{"formula": "reactant complex of the gas-phase ligand exchange Ni(dmap)2 + AlH3 → NiH(dmap) + AlH2(dmap)", "case": "singlet; dmap: 1-dimethylamino-2-propoxide", "xc": "ωB97M-V//ωB97X-D3(BJ)", "remark": "not checked against measurements; spin-contaminated", "relative enthalpy at 298 K (vs. separated reactants) [kJ/mol]": -167.2}
{"formula": "post-reaction complex of the gas-phase protolysis Rh(CH2CHCH2)3 + PH3 → Rh(CH2CHCH2)2(PH2) + CH3CHCH2", "case": "in the singlet electronic state", "xc": "ωB97M-V//ωB97X-D3(BJ)", "remark": "not checked against measurements", "relative enthalpy at 298 K (vs. separated reactants) [kJ/mol]": -44.8}
{"formula": "the product complex of the gas-phase protolysis RhCl(CO)2 + HBr → RhBr(CO)2 + HCl", "case": "singlet", "xc": "ωB97M-V//ωB97X-D3(BJ)", "remark": "not checked against measurements", "relative enthalpy at 298 K (vs. separated reactants) [kJ/mol]": -94.6}
{"formula": "reactant-side complex (gas-phase protolysis, RhF5I + HI → RhF4I2 + HF)", "case": "doublet state", "xc": "PBE0-D3(BJ)//ωB97X-D3(BJ)", "remark": "not checked against measurements; spin-contaminated; a ground state's spin is unsure", "relative enthalpy at 298 K (vs. separated reactants) [kJ/mol]": -57.7}
{"formula": "the product complex of the gas-phase abstraction Cu(P(CH3)3)(acac) + O → Cu(CH3C(O)CHC(CH2)O)(P(CH3)3) + OH", "case": "triplet; acac: acetylacetonate", "xc": "ωB97M-V//ωB97X-D3(BJ)", "remark": "not checked against measurements", "relative enthalpy at 298 K (vs. separated reactants) [kJ/mol]": -224.4}
{"formula": "reactant complex of the gas-phase abstraction Pt(CH3)2(cod) + O → Pt(cyclo[CH2CH2CHCHCH2CHCHCH])(CH3)2 + OH", "case": "triplet; cod: 1,5-cyclooctadiene", "xc": "PBE0-D3(BJ)//ωB97X-D3(BJ)", "remark": "not checked against measurements", "relative enthalpy at 298 K (vs. separated reactants) [kJ/mol]": -75.8}
{"formula": "product complex of the gas-phase abstraction Ir(acac)3 + OH → Ir(CH3C(O)CHC(CH2)O)(acac)2 + H2O", "case": "doublet; acac: acetylacetonate", "xc": "PW6B95-D3(BJ)//ωB97X-D3(BJ)", "remark": "not checked against measurements", "relative enthalpy at 298 K (vs. separated reactants) [kJ/mol]": -127.9}
{"formula": "reactant complex of the gas-phase protolysis Cu(hfac)(vtms) + N2H4 → Cu(NH2NH)(vtms) + Hhfac", "case": "singlet; Hhfac: hexafluoroacetylacetone (enol), hfac: hexafluoroacetylacetonate, vtms: vinyltrimethylsilane, SiC5H12", "xc": "r²SCAN-D4//ωB97X-D3(BJ)", "remark": "not checked against measurements", "relative enthalpy at 298 K (vs. separated reactants) [kJ/mol]": -57.9}